{"compound": "Li-Pd-Ga compound LiPdGa2", "space_group": "Pm-3m, No. 221", "method": "AM05", "remark": "doubtful: it includes the strain energy of another functional's geometry", "ΔHf [eV per atom]": -0.47}